DFT results

formula; space group; functional; remark; result
MgZn6S6Se; R3m; r²SCAN; -; calculated E_gap 2.2 eV
PbMgSeTe; Pmn21; r²SCAN; doubtful; harmonic average of the effective mass of holes over crystal directions 1.083 m₀